SiC (F-43m), interstitial B at the Si core of the 90° Shockley partial, Burgers vector 1/6⟨112⟩, line along ⟨110⟩, glide plane (111), core structure: glide set, with the double-period reconstruction, one defect per 12.3 Å of line by DFT-r2SCAN (remark: not checked against measurements) → transition level above the bulk valence band (+1/0, at the core) 1.47 eV, transition level above the bulk valence band (0/-1, at the core) 1.58 eV, transition level above the bulk valence band (+3/+2, in the bulk) 0.91 eV, transition level above the bulk valence band (+2/+1, in the bulk) 1.19 eV
cubic AlSb (No. 216), Fe on Al's site at the Sb core of the 30° Shockley partial, Burgers vector 1/6⟨112⟩, line along ⟨110⟩, glide plane (111), core structure: glide set, with its core atoms paired along the line, one defect per 17.5 Å of line by DFT-r2SCAN (remark: not checked against measurements; includes the potential of a charged line, which depends on the cell) → transition level above the bulk valence band (0/-1, at the core) 0.24 eV